Compound  Space group  System  Functional  Remark  Result
(11-20)-oriented Mo2N4NbTi surface  P-6m2, hexagonal  7.1 Å thick film  GGA-PBEsol  -  γ_surf 2.85 J m⁻²
(100)-oriented Pb3SSeTe surface  C2/m, monoclinic  13.0 Å thick film  r²SCAN  -  ionization energy 4.54 eV
Mg7RuY3  P6_3/mmc, hexagonal  Ta on the Y site (Ta(Y)), 1 out of 12  AM05  -  average DOS within approximately ±0.4 eV of the Fermi level 0.664 states/eV per atom
(100)-oriented InO3Ta surface  C2/m, monoclinic  9.5 Å thick film  GGA-PBEsol  -  mean distance to the closest neighbouring atom 1.978 Å; distance between the top and bottom atomic planes of the slab 7.257 Å; separation of the closest pair of atoms 1.808 Å
Ag11CuSbSn3  Pmm2, orthorhombic  neutral Sn vacancy (V(Sn)) (next to 12 Ag), pure-element reservoirs, 32-atom supercell  vdW-DF2  doubtful: it includes the strain energy of another functional's geometry  formation energy E_f -0.65 eV
HfNi4Ti  F-43m, cubic  Cu on the Ni site (Cu(Ni)), 1 out of 16  optB88-vdW  -  average DOS within approximately ±0.4 eV of the Fermi level 1.112 states/eV per atom
Al4Au3Ca4Ge4Pd  R3m, rhombohedral  -  PET-MAD-S 1.6 (machine-learned potential)  -  elastic stiffness constant C44 28.88 GPa; highest Gamma-point phonon wavenumber of the calculated cell 356.2 1/cm; ΔE_mix vs. R3m CaPdAlGe and R3m CaAuAlGe -3.667 meV per atom; isotropic Poisson ratio (VRH) 0.294; longitudinal acoustic velocity (polycrystalline average) 4.249 km s⁻¹; aggregate shear-wave velocity VS 2.296 km s⁻¹
F4O2Rb2Te  I4/m, tetragonal  -  r²SCAN  -  cell volume per atom 19.2 Å³ per atom
BiCu7O12  Im-3, cubic  neutral interstitial C (C(i)), 40-atom supercell  vdW-DF2  -  average DOS within approximately ±0.4 eV of the Fermi level 0.412 states/eV per atom
In2N4ScY  Cmmm, orthorhombic  P on the N site (P(N)) (next to 4 In, 1 Sc and 1 Y), 1 out of 16  r²SCAN  -  a 6.675 Å; unit-cell edge length b 9.624 Å; unit-cell parameter c 3.335 Å; average of the 6 shortest interatomic distances from the doping site 2.543 Å; volume change per atom 4.231 %
As3CsK  Fmmm, orthorhombic  -  LDA  -  cell volume per atom 32.5 Å³ per atom
InRu4Sc5  P4/mmm, tetragonal  -  GGA-PBEsol  -  average DOS within approximately ±0.2 eV of the Fermi level 0.625 states/eV per atom